Simulation summary

crystal  symmetry  functional  heat of formation [eV per atom]
triclinic ordered Y3GaSe4.5S1.5  P1  MACE-MPA-0 (machine-learned potential)  -1.61